Computed values

* TaNb3N4 (space group Fmm2): TPSS electronic density of states near the Fermi level (within about 0.4 eV) 0.100 states/eV per atom
* Cu$_{9}$NiPt$_{2}$ (space group P4/mmm, #123): WC (remark: doubtful) electronic density of states near the Fermi level (within about 0.4 eV) 0.478 states/eV per atom
* Ba2FeNbO6 (space group P4/mmm), P4/mmm order with 67% unlike pairs: RPBE electronic density of states near the Fermi level (within about 0.4 eV) 0.144 states/eV per atom, spin polarisation in the vicinity of the Fermi level -32.43 %, max. atomic spin moment m$_{s}$ 3.946 μB, energy relative to the P4/mmm ordering with 33% unlike pairs -3.092 meV/atom
* GaB5N4P2 (space group Amm2): rev-vdW-DF2 electronic density of states near the Fermi level (within about 0.4 eV) 0.157 states/eV per atom
* TiTa$_{5}$C$_{6}$ (space group C2/m, #12), (001) in-plane biaxial strain of +3%, no out-of-plane cell relaxation: r2SCAN electronic density of states near the Fermi level (within about 0.4 eV) 0.325 states/eV per atom, energy difference ΔE with respect to the unstrained lattice 44.65 meV/atom, mean in-plane normal stress in the tension-positive convention 20.49 GPa
* InB$_{2}$Sb$_{3}$ (space group P-6m2, #187): PBE+D3(BJ) electronic density of states near the Fermi level (within about 0.4 eV) 0.336 states/eV per atom
* NbTi$_{7}$N$_{8}$ (space group C2/m, #12): PBE electronic density of states near the Fermi level (within about 0.4 eV) 0.416 states/eV per atom
* SnVSe$_{4}$ (space group P-3m1, #164), spin-restricted: PBE+D3(BJ) electronic density of states near the Fermi level (within about 0.4 eV) 0.617 states/eV per atom, energy difference E − E$_{FM}$ (reference initialized as FM) 152.7 meV per V atom
* Li2Pt5Zn5 (space group Cmm2), -1.5% biaxial strain in the (001) plane, other dimensions held: PBE electronic density of states near the Fermi level (within about 0.4 eV) 0.338 states/eV per atom
* ordered SnSe$_{1.5}$Te$_{0.5}$ (space group P-3m1, #164), using the Pt$_{2}$Se$_{3}$Te cell parameters: LDA (remark: doubtful) electronic density of states near the Fermi level (within about 0.4 eV) 0.330 states/eV per atom
* ordered Hf$_{0.5}$Ti$_{0.5}$Ge (space group Pmmn, #59): rev-vdW-DF2 electronic density of states near the Fermi level (within about 0.4 eV) 0.468 states/eV per atom
* Rh$_{4}$MgO$_{8}$ (space group R3m, #160): r2SCAN electronic density of states near the Fermi level (within about 0.4 eV) 0.503 states/eV per atom
* LaFe3Si2 (space group P6/mmm), spins alternating (0001) planes: LDA electronic density of states near the Fermi level (within about 0.4 eV) 1.018 states/eV per atom, max. atomic spin moment m$_{s}$ 1.334 μB
* MoNbAl4 (space group P2), at 2.5 GPa: PBE electronic density of states near the Fermi level (within about 0.4 eV) 0.758 states/eV per atom
* TaGeC$_{2}$ (space group P6$_{3}$mc, #186): r2SCAN electronic density of states near the Fermi level (within about 0.4 eV) 0.279 states/eV per atom
* TaSi7C4Ge4 (space group P3m1): r2SCAN electronic density of states near the Fermi level (within about 0.4 eV) 0.261 states/eV per atom